Simulation summary

When the bond-breaking step that turns adsorbed HfH(NH)Cl into adsorbed HfH(NH) plus chlorine adatom on Hf/N-terminated HfN(100) is calculated with rev-vdW-DF2, the Hf-Cl distance in the transition state (breaking bond) is 3.49 Å, the magnitude of the transition state's imaginary frequency (rigid slab) is 67 cm-1, the net Bader charge on the adsorbate in the transition state is -1.14 e and the zero-point correction to the forward barrier is -0.04 eV.